Computed values

1. Mo substituting for Ni at the Σ3 (111)[1-10] symmetric tilt grain boundary in CsCl-type NiAl, 7.04 solute atoms per nm²: DFT (r2SCAN) minimum Mo-Al internuclear distance 2.61 Å, minimum Mo-Ni internuclear distance 2.73 Å, net atomic charge of the Mo solute from Bader analysis -1.22 e, expansion normal to the boundary relative to the clean boundary 0.29 Å